Calculated properties

At the r²SCAN level, the (11-20) surface of ZrNbCN (space group R3m) (8.0 Å film) (remark: doubtful: it includes the strain energy of another functional's geometry) shows a specific surface energy of 2.97 J/m^2.
According to r²SCAN, MgAlB4 (space group No. 71) has a formation energy of -0.16 eV per atom.